Computed values

formula & symmetry & functional & density of states within about 0.2 eV of the Fermi energy [states/eV per atom] & Fermi-surface average of v_F [10⁵ m/s] \\
\hline
MoPt & Pmma & OFR2 & 0.710 & 3.793 \\